Calculated properties

compound & system & functional & q_Bader(O) for one atom 2.8 Å from the defect center (lower of 2 distinct values at this distance) [e] & O QTAIM charge (single atom, 2.8 Å from the defect centre, higher-valued of 2 site types there) [e] & Bader partial charge q on one hafnium atom lying 3.0 Å from the defect center [e] & Bader partial charge q on one oxygen atom lying 3.0 Å from the defect center [e] & Bader partial charge q on one oxygen atom lying 3.4 Å from the defect center [e] & mean QTAIM charge q(O) of 3 atoms 3.8 Å from the centre of the defect [e] \\
\hline
monoclinic HfO₂ & Al-Al pair (Al_Hf–Al_Hf), defect charge of -2 & r2SCAN meta-GGA & -1.45 & -1.37 & 2.64 & -1.41 & -1.30 & -1.41 \\